DFT results

We ran r²SCAN on Zn at the Ir(111)/TaN(0001) coincidence interface with Ta-terminated WC-type TaN (substituting on the most open Ir site, one solute atom per 1.02 nm², matched at 16:13 surface cells, rotated by 13.9°, TaN strained by 2.7% and 2.7%) (remark: not checked against measurements; an idealized interface, with no sites tried inside the TaN) and found that its segregation energy from a substitutional site in bulk Ir (negative if bound) is 0.26 eV.